DFT results

According to HSE06 ΔSCF on r²SCAN+rVV10 geometries, a surface Si atom (bonded to 3 Si, and to F of the adsorbate; 0.1 Å below the adsorbate-free surface's top heavy atom) beside reacted XeF2 (split into Xe (with no bond to the surface), F (on Si) and HF (with H from the slab, with no bond to the surface)) on H-terminated Si(111) (one H per top-layer Si atom) (coverage = 0.87/nm2) (remark: its lab check passed, but had no case like this; other products may be lower) has a core-level Si 2p3/2 binding energy (from the vacuum level of the adsorbate-free surface, calibrated to one measured line) of 105.29 eV and a core-level Si 2p3/2 binding-energy shift (relative to the substrate's own line) of 1.23 eV.